DFT results

hexagonal In3FeLa3Ge2 in #189 by r²SCAN → mean Bader basin volume (La) 23.8 Å³, mean Bader basin volume (Fe) 18.6 Å³, mean Bader basin volume (In) 25.3 Å³, mean Bader basin volume (Ge) 28.6 Å³
La2Ir2Si in C2/c by r²SCAN → interband ε2 (0.5 eV) 44, interband ε2 (0.75 eV) 39, interband ε2 (1 eV) 38, interband ε2 (1.25 eV) 29, interband ε2 (1.5 eV) 23, interband ε2 (2 eV) 19